Computed values

1. ZrGeSi$_{4}$N$_{8}$ (space group Pm): PBE hole mass (harmonic mean over directions) 1.321 m_e
2. RbNaS$_{3}$ (space group Cmc2$_{1}$): revTPSS hole mass (harmonic mean over directions) 3.008 m_e
3. YCl3 (space group C2/m), sheet, 1 layer: vdW-DF-cx hole mass (harmonic mean over directions) 2.781 m_e
4. AlP3O9 (space group Cc): PBE+D3 hole mass (harmonic mean over directions) 4.342 m_e
5. K$_{4}$Sn$_{3}$Si$_{9}$P$_{12}$ (space group Pm): PBE hole mass (harmonic mean over directions) 3.354 m_e, energy of mixing from KSn3P3 and KSi3P3 in the Pnma structure 28.46 meV/atom
6. SnBiSbTe$_{4}$ (space group C2/m), nanosheet, 1-layer slab: r²SCAN hole mass (harmonic mean over directions) 0.188 m_e
7. WMoO$_{6}$ (space group Pmn2$_{1}$), nanosheet, 1-layer slab: PBE hole mass (harmonic mean over directions) 1.191 m_e
8. Cs$_{4}$Ag$_{3}$AuO$_{4}$ (space group Fmm2): PBE+D3(BJ) (remark: doubtful) hole mass (harmonic mean over directions) 2.722 m_e
9. Pb$_{2}$SnSiO$_{6}$ (space group R-3): PBEsol hole mass (harmonic mean over directions) 0.687 m_e, energy of mixing from PbSnO3 and PbSiO3 in the R3c structure -16.43 meV/atom
10. Tl$_{2}$ScAlF$_{8}$ (space group I4/mmm): PBEsol hole mass (harmonic mean over directions) 1.466 m_e, highest zone-centre vibration of the computed cell 650.5 cm⁻¹
11. Zr$_{2}$GeSi$_{3}$O$_{12}$ (space group P2): r²SCAN hole mass (harmonic mean over directions) 2.718 m_e, highest zone-centre vibration of the computed cell 1122 cm⁻¹
12. 2H-WSSe, nanosheet, 1-layer slab: PBE+D3(BJ) hole mass (harmonic mean over directions) 0.469 m_e
13. MoSTe (space group Cm): LDA hole mass (harmonic mean over directions) 1.127 m_e
14. TiGe$_{2}$O$_{6}$ (space group C2): PBEsol (remark: doubtful) hole mass (harmonic mean over directions) 3.846 m_e
15. Sn$_{3}$Ge$_{6}$SeS$_{5}$Te$_{3}$ (space group P31m): LDA (remark: doubtful) hole mass (harmonic mean over directions) 0.364 m_e
16. BiSbSn2O7 (space group Imma): BLYP hole mass (harmonic mean over directions) 2.322 m_e